Simulation summary

Calculations on L21 Co₂MnAl with r2SCAN yield a largest atomic moment of 2.86 μB, a magnetisation of 1.06 T, a size of the spin polarisation at Fermi level of 37 % and a lead of parallel spins over the best other order of 40 meV per magnetic atom. Measurements on Co2MnAl (Fm-3m) find a saturation magnetisation of 0.988 T (bulk).

Calculations on Be₃Co₂S₅ (space group No. 119) with r2SCAN yield a theoretical least direct gap of 1.00 eV.

Calculations on Sc₂Ni₆B (space group No. 225) with r2SCAN yield a formation energy of -0.5 eV/atom.

Calculations on Mn₆NiZnSn (space group No. 156) with r2SCAN yield a cohesive energy of 3.27 eV/atom and a states at Fermi level of 0.59 per eV per atom.